Calculated properties

| crystal | system | method | remark | result |
|---|---|---|---|---|
| Hf$_2$S$_4$Te$_2$V | neutral antisite vanadium on the tellurium sublattice in a sheet, calculated in a cell of 27 atoms | GGA-PBEsol | doubtful | work function 4.8 eV |
| ordered SnS$_{1.5}$Te$_{0.5}$ | neutral tin vacancy defect ($\mathrm{Vac_{Sn}}$) (next to 5 S and 1 Te) in a sheet, calculated in a cell of 36 atoms | HISS | - | theoretical gap between filled and empty levels 1.082 eV |